SnS0.119O1.881 (space group P4_2/mnm, #136), random solid solution | r2SCAN meta-GGA | E_form: -1.71 eV/atom
MnF5 (space group P2_1, #4) | r2SCAN+rVV10 | E_form: -2.18 eV/atom
Cd0.25Mn0.75Se (space group F-43m), random alloy | r2SCAN+rVV10 | E_form: -0.86 eV/atom
Zn0.133Pb0.867Te (space group Fm-3m, #225), random solid solution | r2SCAN+rVV10 | E_form: -0.44 eV/atom
MgAu2HF11 (space group P2_1/c, #14) | r2SCAN+rVV10 | E_form: -1.73 eV/atom
Zn0.867Mg0.133O (space group P63mc), random alloy | r2SCAN meta-GGA | E_form: -1.80 eV/atom
InAs0.244P0.756 (space group F-43m, #216), random solid solution | r2SCAN+rVV10 | E_form: -0.35 eV/atom
NbN (space group Fm-3m) | r2SCAN meta-GGA | E_form: -1.11 eV/atom [lab value: NbN (ε, hexagonal, P63/mmc): formation enthalpy = -234 kJ/mol]
ZrW4O12 (space group I4/mmm, #139) | r2SCAN meta-GGA | E_form: -2.39 eV/atom
Ca2Pt3O8 (space group R-3m, #166) | r2SCAN meta-GGA | E_form: -1.54 eV/atom
Zn0.2Mg1.8PN3 (space group Cmc21), random alloy | r2SCAN meta-GGA | E_form: -1.07 eV/atom
Pt5InP (space group P4/mmm, #123) | r2SCAN meta-GGA | E_form: -0.51 eV/atom
magnesium germanium arsenide (space group I-42d, #122) | r2SCAN meta-GGA | E_form: -0.36 eV/atom
Hf2Se3S (space group P-3m1) | r2SCAN+rVV10 | E_form: -1.61 eV/atom
Lu6Ge4O17 (space group P2/c, #13) | r2SCAN meta-GGA | E_form: -3.01 eV/atom
MoP0.267C0.733 (space group P-6m2, #187), random solid solution | r2SCAN meta-GGA | E_form: -0.16 eV/atom